Simulation summary

CaHI in P4/nmm, tetragonal, p-type carriers | HSE06 with spin–orbit coupling | Seebeck coefficient at 300 K (doping 1e+18 per cm³): 481 μV/K | Seebeck coefficient at 300 K (doping 1e+19 per cm³): 287 μV/K | Seebeck coefficient at 300 K (doping 1e+20 per cm³): 121 μV/K | Seebeck coefficient at 300 K (doping 1e+21 per cm³): 41 μV/K